DFT results

When ZrScSi2P2 (space group P4mm) (on the lattice of ScZrSi2As2) is calculated with optB86b-vdW (remark: doubtful), the DOS within ~0.2 eV of E_F is 0.518 states/eV per atom.

When B11 CuTi (+3% shear strain between [100] and [001]) is calculated with PET-OMAD-S (machine-learned potential) (remark: without LO-TO splitting), the highest Γ-point phonon frequency is 306 cm-1.

When Zn3PbHgS3Te2 (space group Cm) is calculated with HSE06 hybrid DFT, the theoretical density is 5.913 g/cc, the ⟨d_NN⟩ is 2.492 angstrom, the length of lattice vector a is 13.47 angstrom, the b-axis length is 4.218 angstrom, the c lattice constant is 10.68 angstrom and the conventional unit cell angle β is 117.8 degrees.

When ordered Rb0.5Na0.5Ag2AuS2 (space group C2/m) is calculated with SevenNet-l3i5 (machine-learned potential), the formation enthalpy is -0.37 eV atom⁻¹.

When MnLiCl6 (space group C2/m) is calculated with rVV10, the total magnetic moment per atom is 0.25 μB per atom.

We ran r2SCAN meta-GGA on SrLaKSSe2 (space group Cmcm) and found that its average electron effective mass is 0.77 m_e.

We ran MACE-MPA-0 (machine-learned potential) on LuLaSe3 (space group Pnma) and found that its softest optical mode frequency at q = 0 (negative if unstable) is 23.28 cm-1.

We ran DFT (PBEsol) on Cu2ScYO4 (space group P-3m1) (remark: doubtful: two programs disagree under PBEsol) and found that its hole conductivity effective mass (directional harmonic mean) is 1.832 m_e.

When ordered In0.75Ga0.25Sb0.5As1.5 (space group P3m1) is calculated with r2SCAN+D4, the formation enthalpy is -0.08 eV atom⁻¹.

When CoVSi (space group F-43m) (+2.4% biaxial strain in the (001) plane, other dimensions held) is calculated with r2SCAN meta-GGA, the calculated direct band gap is 1.238 eV.

As measured, unstrained ZnS (sphalerite, F-43m) has a static permittivity of 8.3 (at 10^12 Hz). When wurtzite ZnS (space group P6_3mc) (+2.25% shear strain between [0001] and [1-100]) is calculated with r2SCAN meta-GGA, the static relative permittivity is 8.4.

We ran r2SCAN+rVV10 on TiLi2F6 (space group P-31m) and found that its hole conductivity effective mass (directional harmonic mean) is 2.130 m_e.